Simulation summary

Task: estimate the RPBE result for B diffusion along the Σ11 (332)[1-10] symmetric tilt grain boundary in bcc Mo (remark: the same calculation in r2SCAN missed its lab check).
Answer: energy change on segregation from the lowest-energy site in bulk Mo (negative if energetically favourable) -2.11 eV